First-principles data

- CNTi3W [Imm2], H_i× center, pure-element reservoirs, 30-atom supercell: r2SCAN+SOC (remark: doubtful: it includes the strain energy of another functional's geometry) formation energy -0.5 eV
- CaGeLi2O4 [I-42m], (1 0 0) face, film thickness 10.3 Å: GGA-PBE (remark: doubtful: it includes the strain energy of another functional's geometry) specific surface energy 0.9 J m⁻²